{"compound": "NiAs-type cobalt monoselenide", "method": "r2SCAN", "calculated band gap [eV]": 0.0}